Computed values

At the MACE-MPA-0 (machine-learned potential) level, a sheet of Y6I5Cl (remark: doubtful: the cell and its end members may not have kept one structure) shows an alloy formation energy referenced to the corresponding YCl and YI sheets of 2.724 meV/atom.